Au2Nb in P6/mmm
functional: HSE06 hybrid DFT
ΔEf: -0.14 eV atom⁻¹

Co3Nb in P6_3mc
functional: HSE06 hybrid DFT
ΔEf: 0.00 eV atom⁻¹
observed: Co3Nb (phase not stated): formation enthalpy = -14.1 kcal/mol (298 K)

layered VLiO2 in R-3m
functional: MS2
ΔEf: -2.48 eV atom⁻¹

rhombohedral B4C
functional: rev-vdW-DF2
ΔEf: -0.04 eV atom⁻¹
observed: formation enthalpy = -71.55 kJ/mol (298 K)